Q: What does DFT-PBEsol give for Hg$_{4}$SSe$_{2}$Te (space group P2/m)?
A: The formation energy is -0.1 eV atom⁻¹.

Q: What does DFT-r2SCAN give for Pd$_{3}$ZrGe$_{4}$ (space group Pm)?
A: The formation energy is -0.4 eV atom⁻¹.

Task: estimate the PET-OMat-S (machine-learned potential) result for Al$_{5}$In$_{2}$P$_{3}$As$_{4}$ (space group R3m).
Answer: formation energy -0.4 eV atom⁻¹

Task: estimate the MS-PBEl result for NiHfGe (space group P4/nmm) (remark: doubtful: it includes the strain energy of another functional's geometry).
Answer: formation energy -0.7 eV atom⁻¹

Task: estimate the DFT-PBEsol result for AuCu2GeTe4 (space group Ama2).
Answer: formation energy 0.0 eV atom⁻¹

Q: What does DFT-PBEsol give for triclinic AgCuGa2Te3Se (space group P1) (P1 order with 50% unlike pairs)?
A: The formation energy is -0.2 eV atom⁻¹.

Q: What does r2SCAN+rVV10 give for Sb$_{4}$Te$_{3}$ (space group R$\bar{3}$m)?
A: The formation energy is -0.1 eV atom⁻¹.

Q: What does MACE-MPA-0 (machine-learned potential) give for ZnPt$_{6}$Fe (space group P4/mmm)?
A: The formation energy is -0.3 eV atom⁻¹.

Q: What does MACE-MPA-0 (machine-learned potential) give for Cu$_{2}$Rh (space group Cmcm)?
A: The formation energy is 0.1 eV atom⁻¹.

Task: estimate the BEEF-vdW result for Cd$_{2}$STe (space group R3m) (R3m-ordered, unlike-pair fraction 38%).
Answer: formation energy -0.5 eV atom⁻¹

Q: What does DFT (LDA) give for AlCo$_{3}$Mo$_{2}$ (space group Cmmm) (remark: doubtful: it includes the strain energy of another functional's geometry)?
A: The formation energy is -0.2 eV atom⁻¹.

Task: estimate the r2SCAN-L result for Ru$_{2}$Si (space group Fm$\bar{3}$m).
Answer: formation energy -0.1 eV atom⁻¹